formula; space group; system; functional; remark; result
CoFe; P-6m2; (11-20) surface, 5.0 Å film; r²SCAN; doubtful; near-EF spin polarization -54.14 %
Na3As-type Li₃P; -; Si substitutional on P, +2% (0001) epitaxial strain, dopant fraction 1/18; GGA-PBEsol; -; "cell parameter a 4.314 Å; c lattice constant 7.530 Å; avg. dopant–NN distance (11 neighbors) 2.691 Å; change in average atomic volume 0.449 %"
TiSiC₂; #156; (112̄0) face, 4.9 Å thin film; RPBE; -; conduction band minimum below the vacuum level 3.7 eV
InAlSeTe; P3m1; sheet, 2 layers; r²SCAN; doubtful; E_vac − E_VBM 4.8 eV
aluminum niobium oxide (AlNbO₄); #4; (100) face, 14.6 Å thin film; GGA-PBEsol; -; E_vac − E_VBM 7.5 eV
ZnSnCTe; #160; (112̄0) face, 5.7 Å thin film; WC; -; electronic DOS in a window of about ±0.2 eV centered on the Fermi energy 0.377 states/eV per atom
hafnium tantalum silicide (HfTaSi); #69; -; GGA-PBE; without LO-TO splitting; top zone-centre optical mode 382 cm-1
intermetallic LaIn₃; #221; (111) face, 5.4 Å thin film; PBEsol+D3(BJ); -; WF 3.4 eV
thallium oxide (Tl₂O); -; N substitutional on O in a sheet, 25% N doping; r²SCAN; -; conduction band minimum below the vacuum level 4.4 eV
intermetallic NiCuAl; #107; (110) face, 12.3 Å thin film; r²SCAN; -; WF 4.8 eV
ordered In₀.₅Ga₀.₂₅Al₀.₂₅Sb; #156; (112̄0) face, 11.2 Å thin film; r²SCAN; -; calculated band-gap energy 1.1 eV
ordered Mg₀.₅Zn₀.₅SiAs₂; #82; -; GGA-PBEsol; -; "density 4.127 g cm⁻³; mean distance to the closest neighbouring atom 2.404 Å; cell parameter a 5.737 Å; c lattice constant 10.89 Å; average bond length from Zn to its 4 closest atoms 2.474 Å; average bond length from Mg to its 4 closest atoms 2.572 Å"
ScGaO3; R3c; -; GGA-PBE; doubtful: it includes the strain energy of another functional's geometry; ΔHf -2.6 eV atom⁻¹
cobalt copper silicide (CoCuSi₄); #166; (112̄0) face, 3.8 Å thin film; GGA-PBEsol; -; γ_surf 1.4 J m-2
platinum palladium silicide (PtPdSi₂); #11; (010) face, 3.6 Å thin film; GGA-PBEsol; -; "mean distance to the closest neighbouring atom 2.402 Å; height difference between the highest and lowest nuclei in the film 2.570 Å; shortest nearest-neighbor distance 2.393 Å"
LuSH; #129; neutral S vacancy, 24-atom cell, chemical potentials of the pure elements; r²SCAN; -; formation energy 4.2 eV
Mo₃Se₅Te; #8; 2D sheet, thickness 1 layer; rev-vdW-DF2; -; cleavage energy 0.4 J m-2
Si₅C₃; -; 2D sheet; HSE; -; conduction band minimum below the vacuum level 3.1 eV
MgZnO2; R-3m; -; GGA-PBEsol; -; ΔHf -2.1 eV atom⁻¹
CoNiSi2; Pmc21; neutral Si vacancy (next to 4 Co, 2 Ni and 2 Si), 32-atom cell; GGA-PBEsol; -; "average outward displacement of the defect's nearest neighbors 0.002 Å; maximum atomic displacement in the host lattice 0.111 Å"
LiZnP; F-43m; Mg substituting for Li, 1 in 16; GGA-PBEsol; -; "cell parameter a 5.707 Å; avg. dopant–NN distance (4 neighbors) 2.499 Å; change in average atomic volume 1.089 %"
Sn₂GeTe₅Se; -; 2D sheet; r²SCAN; doubtful: it includes the strain energy of another functional's geometry; ΔHf 0.0 eV atom⁻¹
GeF₂; #92; -; HSE; -; calculated band-gap energy 5.2 eV
β-AuSe; C2/m; (010) surface, 7.5 Å film; GGA-PBEsol; -; γ_surf 0.9 J m-2